DFT results

Calculations on an isolated sheet of As₂Sb₂SeTe₂S₃ with revPBE (remark: doubtful: it includes the strain energy of another functional's geometry) yield a mixing energy relative to isostructural As₂Sb₂SeTe₅ and As₂Sb₂SeS₅ sheets of 42.48 meV per atom.
With DFT-PBEsol, we obtain for an isolated sheet of As₂Sb₂SeTe₄S a mixing energy relative to isostructural As₂Sb₂SeTe₅ and As₂Sb₂SeS₅ sheets of 13.45 meV per atom.